Computed values

dried amorphous SiO₂ surface with strained, exposed Si and a free OH density of 1.4 nm⁻², C atom (in C6H10; bonded to 2 C, and to Si of the surface) of reacted 3-hexyne (inserted into a surface Si-O bond), θ = 0.69 nm⁻² / PBEsol ΔSCF on r2SCAN+rVV10 geometries (remark: its lab check passed, but had no case like this; one small patch, and a learned potential made the glass; the surface is metastable, as it has a lower form; other products may be lower) / C 1s core-electron binding energy (CEBE) from the adsorbate-free substrate's vacuum level on a scale anchored to one measured line 289.46 eV
Mo(110), with half a layer of O in threefold hollows (2×1), C atom (in C4H10Al; bonded to 2 H, C and Al; one of 2 alike) of reacted AlEt3 (split into C4H10Al (on O) and C2H5 (on Mo)), coverage 0.89 per nm² / r2SCAN ΔSCF on r2SCAN+rVV10 geometries (remark: its lab check passed, but had no case like this; other products may be lower) / BE(C 1s) relative to the Fermi edge with single-line experimental calibration 283.16 eV
adsorbate-free W(110), C atom (bonded to 2 C and S, and to W of the surface) of intact adsorbed PhSH, θ = 0.88 nm⁻² / PBEsol ΔSCF on r2SCAN+rVV10 geometries (remark: its lab check passed, but had no case like this; at best metastable, as a reacted form is lower) / BE(C 1s) relative to the Fermi edge with single-line experimental calibration 284.85 eV
adsorbate-free Ru(0001), C atom (in C14H16Ru; bonded to H, 2 C and Ru, and to Ru of the surface) of reacted Ru(EtCp)2 (split into C14H16Ru (on Ru) and 2 × H (on Ru)), θ = 0.99 nm⁻² / r2SCAN ΔSCF on r2SCAN+rVV10 geometries (remark: its lab check passed, but had no case like this; other products may be lower) / BE(C 1s) relative to the Fermi edge with single-line experimental calibration 284.43 eV
F-terminated monoclinic HfO₂(001) (7.6 bridging F/nm²), C atom (in C3H9Si; bonded to 3 H and Si; C-Si 1.86 Å; one of 2 alike) of reacted SiMe3Cl (split into C3H9Si (on O) and Cl (on Hf)), θ = 0.95 nm⁻² / HSE06 ΔSCF on r2SCAN+rVV10 geometries (remark: its lab check passed, but had no case like this; one of several forms of this termination; the surface is metastable, as it has a lower form; other products may be lower) / C 1s core-electron binding energy (CEBE) from the adsorbate-free substrate's vacuum level on a scale anchored to one measured line 289.35 eV
Ir(111), with a quarter layer of O in fcc hollows (2×2), C atom (bonded to O and Co, and to Ir of the surface) of intact adsorbed CoCp(CO)2, coverage 0.98 per nm² / RPBE ΔSCF on r2SCAN+rVV10 geometries (remark: its lab check passed, but had no case like this; partly dissociated, with a bond stretched by over 18%; at best metastable, as a reacted form is lower; a bond of the surface opens) / BE(C 1s) relative to the Fermi edge with single-line experimental calibration 285.59 eV
H–Si(111) (one Si–H bond per top-layer atom), C atom (in C2H5O2; bonded to H, 2 O and C) of reacted acetic acid (turned into C2H5O2 (with H from the slab, on Si)), θ = 0.87 nm⁻² / r2SCAN ΔSCF on r2SCAN+rVV10 geometries (remark: other products may be lower) / C 1s core-electron binding energy (CEBE) from the adsorbate-free substrate's vacuum level on a scale anchored to one measured line 292.65 eV
Si0.5Ge0.5(100)-(2×1), with one H on each dimer atom, C atom (in CF2; bonded to 2 F, and to Si and Ge of the surface) of reacted CF2 (inserted into a surface Ge-Si bond), coverage 0.82 per nm² / HSE06 ΔSCF on r2SCAN+rVV10 geometries (remark: one random arrangement of the alloy; other products may be lower) / C 1s core-electron binding energy (CEBE) from the adsorbate-free substrate's vacuum level on a scale anchored to one measured line 292.24 eV
Al₂O₃ (amorphous, bare surface), C atom (in C2H6Al; bonded to 3 H and Al) of reacted AlMe2Cl (split into C2H6Al (on Al and O) and Cl (on Al)), θ = 0.90 nm⁻² / r2SCAN ΔSCF on r2SCAN+rVV10 geometries (remark: its lab check passed, but had no case like this; one small patch, and a learned potential made the glass; other products may be lower) / C 1s core-electron binding energy (CEBE) from the adsorbate-free substrate's vacuum level on a scale anchored to one measured line 289.58 eV
InGaZnO₄ (amorphous, bare surface), C atom (bonded to O and 2 C, and to O of the surface) of intact adsorbed hexafluoroacetylacetone (enol), θ = 0.86 nm⁻² / PBEsol ΔSCF on r2SCAN+rVV10 geometries (remark: its lab check passed, but had no case like this; one small patch, and a learned potential made the glass; at best metastable, as a reacted form is lower; a bond of the surface opens) / C 1s core-electron binding energy (CEBE) from the adsorbate-free substrate's vacuum level on a scale anchored to one measured line 294.44 eV
bare AlN(10-10), C atom (bonded to H and 2 C; one of 3 alike) of intact adsorbed RuCp2, coverage 1.08 per nm² / r2SCAN ΔSCF on r2SCAN+rVV10 geometries (remark: its lab check passed, but had no case like this; partly dissociated, with a bond stretched by over 18%) / C 1s core-electron binding energy (CEBE) from the adsorbate-free substrate's vacuum level on a scale anchored to one measured line 289.63 eV